a shorted capacitor of wurtzite Al0.67Sc0.33N (0001) between Pt(111) electrodes, 8 cation planes thick, ordered alloy with zigzag chains of the rarer cation, fcc Pt strained to fit the film, abrupt single-domain model, polarized from bottom to top, with one N vacancy in the layer of cation plane 3 from the bottom, one per 55 Å², neutral cell, planes counted from the interface that the polarization points away from | r²SCAN+rVV10 (remark: not checked against measurements) | change in band position relative to the Fermi level in cation plane 1 on introducing the defect: -0.25 eV | change in band position relative to the Fermi level in cation plane 2 on introducing the defect: -0.46 eV | change in band position relative to the Fermi level in cation plane 3 on introducing the defect: -0.76 eV | change in band position relative to the Fermi level in cation plane 4 on introducing the defect: -0.48 eV | change in band position relative to the Fermi level in cation plane 5 on introducing the defect: -0.37 eV | change in band position relative to the Fermi level in cation plane 6 on introducing the defect: -0.27 eV
polar orthorhombic Hf0.5Zr0.5O2(111) thin film (space group Pca2_1) with rhodium (111) top and bottom electrodes shorted together, 6 cation planes thick, ordered alloy, fcc Rh strained to fit the film, abrupt single-domain model, polarization counted from cubic fluorite, polarized from bottom to top, with one O vacancy just above cation plane 1 from the bottom (by its place in the cubic fluorite), on a site that is threefold in the bulk, one per 45 Å², neutral cell, planes counted from the interface that the polarization points away from | r²SCAN+rVV10 (remark: not checked against measurements; the vacancy moved to another sort of site, and these values are for that one) | change in band position relative to the Fermi level in cation plane 1 on introducing the defect: -0.08 eV | change in band position relative to the Fermi level in cation plane 2 on introducing the defect: -0.18 eV | change in band position relative to the Fermi level in cation plane 3 on introducing the defect: -0.14 eV | change in band position relative to the Fermi level in cation plane 4 on introducing the defect: -0.09 eV | change in band position relative to the Fermi level in cation plane 5 on introducing the defect: -0.05 eV | change in band position relative to the Fermi level in cation plane 6 on introducing the defect: -0.02 eV